First-principles data

Compound & Case & Theory & Remark & Result \\
\hline
bare (0001) β-Si$_{3}$N$_{4}$ & surface Si atom (bonded to 3 N and H; 0.4 Å below the adsorbate-free surface's top heavy atom) beside reacted SiHMe3 (split into C2H7Si (on N and Si) and CH3 (on Si)), adsorbed at an areal density of 0.67/nm² & PBEsol ΔSCF on r2SCAN+rVV10 geometries & its lab check passed, but had no case like this; the surface is metastable, as it has a lower form; other products may be lower & core-level Si 2p3/2 binding energy (from the vacuum level of the adsorbate-free surface, calibrated to one measured line) 106.86 eV; core-level Si 2p3/2 binding-energy shift (relative to the substrate's own line) 0.13 eV \\
Cl/Si(100)-(2×1) (1 ML, one Cl per dimer atom) & surface Si atom (bonded to Cl and 2 Si, and to F of the adsorbate; 1.9 Å below the adsorbate-free surface's top heavy atom; one of 2 alike) beside reacted SF4 (split into F2S (with no bond to the surface) and 2 × F (on Si)), adsorbed at an areal density of 0.85/nm² & r2SCAN ΔSCF on r2SCAN+rVV10 geometries & its lab check passed, but had no case like this; other products may be lower & core-level Si 2p3/2 binding energy (from the vacuum level of the adsorbate-free surface, calibrated to one measured line) 106.94 eV; core-level Si 2p3/2 binding-energy shift (relative to the substrate's own line) 2.02 eV; initial-state part of the Si 2p3/2 shift (relative to the substrate's own line) 1.35 eV; final-state (screening) part of the Si 2p3/2 shift (relative to the substrate's own line) 0.67 eV \\